Simulation summary

ordered Hf0.5Ti0.5Si (space group Pmn2_1, No. 31), (100) slab, 5.5 Å film; optB88-vdW; work function 4.18 eV
intermetallic V2ZnAl (space group P4/mmm, No. 123), (110) slab, 9.1 Å film; GGA-PBEsol; work function 4.19 eV
Fe, film, in (001) orientation,, about 14 Å thick, with Cu for the outermost Fe; GGA-PBE (remark: doubtful); work function 4.55 eV
hafnium oxide HfO2, film, in (100) orientation,, about 7 Å thick, with S for the outermost O; TPSS; work function 4.10 eV